compound & symmetry & case & method & calculated band gap [eV] \\
\hline
rhombohedral MgAg4Cd2Sn & R-3m & -1.5% axial strain along [0001] at fixed cross-section & TPSS & 0.00 \\